DFT results

EuMgIn3 (space group I-4m2); PBE; mean atomic volume: 27.8 Å³/atom